First-principles data

the reaction Ru(cymene)(tmm)* → Ru(cyclo[C(C(CH3)2)CHCHC(CH3)CHCH])(tmm)* + H* on Ru(0001) precovered with 7.5 NH per nm², 1.59 nm² cell, cymene: p-cymene, tmm: trimethylenemethane | r²SCAN+rVV10//rev-vdW-DF2 (remark: the same calculation in rev-vdW-DF2 missed its lab check on clean surfaces' barriers; the layer has a lower arrangement that the search missed) | transition-state energy relative to the adsorbed reactant: 0.70 eV
elementary step *HCOOH → *COOH + *H on Rh(111) in the presence of 1.9 adsorbed MeCp per nm², surface cell area 1.57 nm² | r²SCAN+rVV10//rev-vdW-DF2 (remark: the same calculation in rev-vdW-DF2 missed its lab check on clean surfaces' barriers; the slab's lower magnetic state isn't used) | transition-state energy relative to the adsorbed reactant: 0.32 eV | reverse E$_a$ relative to isolated adsorbed products: 1.26 eV
reaction Ni(CH2CHCH2)(Cp)* → Ni(cyclo[CCHCHCHCH])(CH2CHCH2)* + H* on Al/Ni-terminated NiAl(110) precovered with 3.0 (Cp) per nm², surface cell area 1.64 nm² | rev-vdW-DF2 (remark: this method missed its lab check on clean surfaces' barriers) | transition-state energy relative to the adsorbed reactant: 1.68 eV | saddle-point energy with respect to the gaseous reactant: 1.13 eV
reaction chd* → cyclo[CH2CHCHCHCHCH]* + H* on Ir(111) precovered with 1.9 (Cp) per nm², 1.61 nm² cell, chd: 1,3-cyclohexadiene | r²SCAN+rVV10//rev-vdW-DF2 (remark: the same calculation in rev-vdW-DF2 missed its lab check on clean surfaces' barriers; the layer has a lower arrangement that the search missed) | transition-state energy relative to the adsorbed reactant: 0.56 eV
the reaction SiH(CH3)3* → SiH(CH3)2* + CH3* on Mo(110) precovered with 10.7 Si per nm², 1.12 nm² cell | rev-vdW-DF2 (remark: this method missed its lab check on clean surfaces' barriers) | transition-state energy relative to the adsorbed reactant: 1.24 eV | saddle-point energy with respect to the gaseous reactant: 0.77 eV
the reaction Hacac* → acac* + H* on Ni/Si-terminated NiSi(010) (axes b < a < c), Hacac: acetylacetone (enol), acac: acetylacetonate | RPBE//rev-vdW-DF2 | transition-state energy relative to the adsorbed reactant: 0.37 eV | saddle-point energy with respect to the gaseous reactant: -0.14 eV
elementary step SiCl$_2$N(C(CH$_3$)(NCH$_3$))(CH$_3$)* → SiCl$_2$* + Me-amd* on CoSi$_2$(110) with mixed Co/Si termination, Me-amd: N,N'-dimethylacetamidinate | r²SCAN+rVV10//rev-vdW-DF2 (remark: the same calculation in rev-vdW-DF2 missed its lab check) | transition-state energy relative to the adsorbed reactant: 0.49 eV